Simulation summary

When interfacial Al at coincident Ru(0001)/low-quartz SiO2(0001) (O-terminated) (one solute atom per 0.82 nm², with SiO2 strained -0.9% and -0.9% to fit a 13:4 surface-cell match at 13.9° rotation) is calculated with RPBE (remark: not checked against measurements; an idealized interface, with no sites tried inside the SiO2; may depend strongly on the coverage), the E_seg at the most favorable segregation site, relative to a substitutional site in bulk Ru (negative if bound) is -2.37 eV.
When Ta-segregated Ru(0001)/wz-AlN(000-1) coincidence interface, N-terminated (solute replacing Ru, d = 1.0 Å from the interface plane, solute density 1/0.76 nm⁻², coincidence cell 4:3, twist 30°, ε(AlN) = 0.5%, 0.5%) is calculated with r²SCAN (remark: not checked against measurements; an idealized interface, with no sites tried inside the AlN), the solute segregation energy, referenced to a substitutional site in bulk Ru (negative values favour segregation) is -0.55 eV.